DFT results

crystal, space group, system, lab value, method, result
Na2Ti2O5 (sodium titanium oxide), "C2/m, #12", -, Na2Ti2O5 (orthorhombic): formation enthalpy = -2513.7 kJ/mol (298 K), HSE, formation energy from the elements -2.7 eV atom⁻¹
BaNiO2, Cmcm, "(010) surface, no spin", -, r2SCAN+rVV10, surface energy γ 0.7 J m⁻²